Computed values

With PBEsol on rescaled r²SCAN geometries (VASP), we obtain for S_Si at the (0001) I3 (T2) stacking fault in elemental silicon (Si) (#194) (charge q = 0, vs. the same site in the bulk crystal) (remark: not checked against measurements) a segregation energy in a hexagonally stacked layer 1.2 Å from the fault centre of 0.090 eV and a site energy at 2.0 Å from the fault center (cubic stacking) of -0.017 eV. With optB88-vdW//rev-vdW-DF2, we obtain for the reaction HMe-amd* → Me-amd* + H* on Ir(111) (HMe-amd: N,N'-dimethylacetamidine, Me-amd: N,N'-dimethylacetamidinate) (remark: the same calculation in rev-vdW-DF2 missed its lab check) a transition-state energy relative to the adsorbed reactant of 0.62 eV and an apparent activation energy relative to the gas-phase reactant of -1.56 eV. With r²SCAN on HSE06 geometries, we obtain for the complex formed by C on the O site and Ga on the Si site in α-quartz silicon(IV) oxide (#154) (charge 0, spin 1/2, about C1 symmetry, nucleus: C with 1 O at 1.38 Å, 1 Si at 1.83 Å and 1 Ga at 1.89 Å, part of the defect and with the most spin) (remark: in a test radical the isotropic part was over 25% off the all-electron value) a ¹³C isotropic hyperfine parameter a_iso of 157 MHz and a ¹³C anisotropic hyperfine parameter b (A∥ = a + 2b) of 74.2 MHz. With HSE06 (partly with r²SCAN force constants) + T-matrix and Boltzmann transport, we obtain for Pt on the Sn site in tetragonal rutile tin(IV) oxide (neutral defects at 1e20 cm⁻³) (remark: the same calculation in r2SCAN missed its lab check) a phonon thermal conductivity normal to the c-axis at 300 K of 36.8 W m-1 K-1 and a κ_ph(300 K) along c of 54.6 W m-1 K-1. Calculations on [Co(H₂O)₆]²⁺(aq) + C₆H₅N₃(aq) ⇌ [Co(C₆H₅N₃)(H₂O)₅]²⁺(aq) + H₂O (ligand, in any protonation state: benzotriazole) with PBE0-D3(BJ)/SMD//B3LYP-D4 with no outer waters (remark: the same calculation in ωB97M-V/SMD missed its lab check; the method's mean absolute error on like measurements is 8.8 log units) yield a log10 of the stability constant at 25 °C of 1.1. With transition-state theory on r²SCAN-D4//PBE0-D3(BJ), we obtain for the gas-phase reaction AlMeCl2 + H2O → AlCl2(OH) + CH4 (remark: not checked against measurements; the reactants first form a complex; the barrier from the reactants' complex may be much higher) a decadic logarithm of the rate per molecule (s⁻¹) at T = 200 °C with 100 Pa of the co-reactant of 5.5, a decadic logarithm of the rate per molecule (s⁻¹) at T = 300 °C with 100 Pa of the co-reactant of 5.0 and a decadic logarithm of the rate per molecule (s⁻¹) at T = 400 °C with 100 Pa of the co-reactant of 4.7. Calculations on a Pca2_1 HfO₂ (011) slab in vacuum (8 cation layers) (spontaneous polarization along c, positive termination takes up 2 OH⁻ and negative termination 2 H⁺, both per 37 Å²) with HSE06 on r²SCAN+rVV10 geometries (remark: not checked against measurements) yield an energy of the parent bulk crystal relative to the bulk monoclinic (P21/c) phase of 72.4 meV per cation. Calculations on the gas-phase reaction InMe2(OiPr) + NH3 → InMe(NH2)(OiPr) + CH4 with ωB97M-V//PBE0-D3(BJ) (remark: not checked against measurements; the barrier from the reactants' complex may be much higher) yield a one-step enthalpic barrier at 298 K, measured from the isolated reactants of 86.5 kJ mol⁻¹, a one-step Gibbs activation energy at 298 K and 1 bar with respect to the free reactants of 134 kJ mol⁻¹, a one-step Gibbs activation energy at 500 K and 1 bar with respect to the free reactants of 167 kJ mol⁻¹ and a one-step Gibbs activation energy at 700 K and 1 bar with respect to the free reactants of 199 kJ mol⁻¹. With HSE06 on r²SCAN geometries, we obtain for an O atom (bonded to 2 In and 1 Ga; 3.40 Å from the defect) at an O vacancy holding one H (charge -1; as H on metal; the missing O was bonded to 1 In and 3 Ga; nearest metals Ga at 1.5 Å, Ga at 2.1 Å, Ga at 2.1 Å, In at 2.3 Å and In at 3.5 Å) in amorphous In-Ga oxide (In:Ga = 1:5) (remark: such values missed their lab check; a learned potential made the glass; metals trap two of the electrons, and in HSE06 such forms are almost never as stable as charge +1) a nuclear quadrupole coupling constant C_Q of ¹⁷O of 5.60 MHz. Calculations on B on Ga's site at the perfect basal screw dislocation in GaN (P63mc) (Burgers vector 1/3⟨11-20⟩, line along ⟨11-20⟩, core structure: shuffle set, in the middle of a six-membered ring, one defect per 12.7 Å of line) with DFT (r2SCAN) (remark: this method missed its lab check in Si) yield a dislocation binding energy for a Fermi level 0.16 eV above the valence band maximum, positive if attractive of 1.96 eV and a dislocation binding energy for a Fermi level 2.15 eV above the valence band maximum, positive if attractive of 1.39 eV. Calculations on a free-standing (001) film of 6 cation layers cut from monoclinic (P21/c) ZrO2 (at -3% biaxial strain, bare) with r²SCAN+rVV10 (remark: this method missed its lab check) yield an interlayer relaxation between cation layers 1 and 2 relative to the bulk (numbered from the surface, averaged over both faces) of 0.5 %, an interlayer relaxation between cation layers 2 and 3 relative to the bulk (numbered from the surface, averaged over both faces) of 0.2 % and an interlayer relaxation between cation layers 3 and 4 relative to the bulk (numbered from the surface, averaged over both faces) of 0.0 %. Calculations on the gas-phase ion-pair formation e⁻ + ScMe3 → ScMe2⁺ + CH3⁻ + e⁻ with CCSD(T)//ωB97X-D3(BJ) (remark: not checked against measurements) yield a thermochemical threshold at 0 K of 9.05 eV.